Q: What does HSE06 give for Co2ErZr [#225] (-3% equibiaxial strain in (110))?
A: The net moment is 1.10 μB per atom.

Q: What does r²SCAN give for Al3Ir2Mn [#123]?
A: The net moment is 0.46 μB per atom.

Task: estimate the r2SCAN+rVV10 result for CdMnS2 [#115] (in the MnCoS2 lattice).
Answer: net moment 1.23 μB per atom

Task: estimate the rev-vdW-DF2 result for AuFeFBr3 [P1].
Answer: net moment 0.00 μB per atom

Task: estimate the rev-vdW-DF2 result for hcp Ni [#194].
Answer: net moment 0.61 μB per atom
In the lab, Ni (Fm-3m) shows a saturation moment per atom of 0.6 μB (bulk value).

Q: What does r²SCAN give for Ba3NbFe2S9 [P-3m1]?
A: The net moment is 0.58 μB per atom.

Q: What does r²SCAN give for F6KRe [#225] (+3% [110] uniaxial strain)?
A: The net moment is 0.25 μB per atom.

Task: estimate the r²SCAN result for MnSb2Sr [#129] (-0.75% equibiaxial strain in (001)).
Answer: net moment 0.00 μB per atom

Q: What does optB86b-vdW give for Rh2CoPb [I4/mmm] (+4.5% shear strain between [001] and [100])?
A: The net moment is 0.53 μB per atom.

Task: estimate the r²SCAN result for Fe8MnNiPd2 [#25] (+2.4% [001] uniaxial strain).
Answer: net moment 2.26 μB per atom

Q: What does rMS-RPBEl give for CoPtTaZn [#216] (remark: not the ground state)?
A: The net moment is 0.49 μB per atom.

Q: What does RS-DDH give for CrF6In [#148]?
A: The net moment is 0.38 μB per atom.

Q: What does GGA-PBEsol give for Co2Pt2Cu3 [C2/m] (+1.5% biaxial strain in the (001) plane)?
A: The net moment is 0.55 μB per atom.

Q: What does r²SCAN give for Cr3N7Nb4 [#166] (at a pressure of 6 GPa) (remark: doubtful: two programs disagree under PBEsol)?
A: The net moment is 0.59 μB per atom.

Q: What does r²SCAN give for Co2Pt2CuRu2 [Pm]?
A: The net moment is 0.64 μB per atom.

Task: estimate the HSE12s result for MnPd6Zr [#123].
Answer: net moment 0.61 μB per atom